According to HISS, the point defect Y_Si in c-Si (net magnetization 0 μB (q = +1), 1 μB (q = 0)) (remark: such values missed their lab check) has a relaxation energy (charge 0, from the geometry of charge +1) of 0.17 eV.
At the r²SCAN level, the Nb_Hf–V_O pair in monoclinic HfO2 (space group P21/c, No. 14) (O site in a shell of 3 Hf, mean radius 2.08 Å, charge states +3 and +2 with net moments of 0 μB and 1 μB respectively) (remark: the pair isn't bound at some charges; such values missed their lab check) shows a relaxation energy (charge +3, from the geometry of charge +2) of 1.04 eV, a Huang Rhys factor (charge +3, from the geometry of charge +2) of 28, an effective phonon energy (charge +3, along the +3/+2 configuration coordinate) of 31 meV, a relaxation energy (charge +2, from the geometry of charge +3) of 1.05 eV, a Huang Rhys factor (charge +2, from the geometry of charge +3) of 27 and an effective phonon energy (charge +2, along the +3/+2 configuration coordinate) of 33 meV.